First-principles data

r2SCAN+U gives VSbO₅ [C2/c] a calculated density of 4.35 g/cm^3 and a ΔE vs. competing phases of -34 meV atom⁻¹.
r2SCAN meta-GGA gives CaZn2N2 [P-3m1] a calculated density of 5.38 g/cm^3, a ΔE vs. competing phases of -94 meV atom⁻¹ and a cohesive energy Ec of 3.46 eV per atom.
r2SCAN meta-GGA predicts that orthorhombic perovskite TbCoO₃ has a calculated density of 8.60 g/cm^3 and a ΔE vs. competing phases of -28 meV atom⁻¹.
r2SCAN meta-GGA predicts that Zn₃Al₂Te₆ [C2] has a calculated density of 5.09 g/cm^3, a ΔE vs. competing phases of 11 meV atom⁻¹ and a cohesive energy Ec of 2.86 eV per atom.
r2SCAN meta-GGA gives LaMn₂PN [Cmcm] a calculated density of 6.27 g/cm^3, a ΔE vs. competing phases of -74 meV atom⁻¹, a cohesive energy Ec of 4.81 eV per atom and a density of states at the Fermi energy of 0.42 per eV per atom.
BEEF-vdW predicts that La₄Pd₃Sn [Pmm2] has a calculated density of 7.31 g/cm^3, a ΔE vs. competing phases of 45 meV atom⁻¹ and a density of states at the Fermi energy of 0.86 per eV per atom.
r2SCAN+rVV10 gives In₂AlAsSe₃ [Cm] a calculated density of 4.96 g/cm^3, a ΔE vs. competing phases of 34 meV atom⁻¹ and a cohesive energy Ec of 3.56 eV per atom.
r2SCAN+rVV10 gives Mg3HgSe4 [P-43m] a calculated density of 4.58 g/cm^3, a ΔE vs. competing phases of 31 meV atom⁻¹ and a cohesive energy Ec of 3.26 eV per atom.